DFT results

DFT (PBE) predicts that a neutral Se vacancy (4-fold site) in a sheet of SrHfSe6 (32-atom cell) (remark: doubtful) has a work function of 4.78 eV. DFT (PBEsol) predicts that the (001) surface of CrSi (P213) (9.1 Å film) (remark: doubtful) has a work function of 4.43 eV. Experiment gives CrSi (P213) a work function of 3.47 eV (298 K).